{"formula": "Pb5S4Te", "sg": "Immm", "case": "neutral S vacancy (site 2 of 2), 30-atom cell", "xc": "GGA-PBEsol", "calculated energy separation between the highest filled and lowest empty states [eV]": 0.080}